Calculations on CsKS3 in Cmc21 with r2SCAN+rVV10 yield a density of 2.99 g/cm³, an energy above competing phases of -2 meV/atom and a cohesive energy of 3.18 eV/atom.
With r²SCAN, we obtain for CdCuKSe<sub>2</sub> in I-4m2, #119 a magnetic moment of 0.0 μB/atom.
Calculations on GaYF<sub>6</sub> in P-31c, #163 with PBE yield a volume of 15 Å³/atom.
Calculations on VMgO<sub>3</sub> in R-3, #148 (double counting: following, kelvin: 600) with PBEsol+DMFT at 600 K yield a magnetic ions' share of the states at the poorer edge of the gap by DMFT, taken as 0 if there is no gap or a wide band sets it of 0.0 %.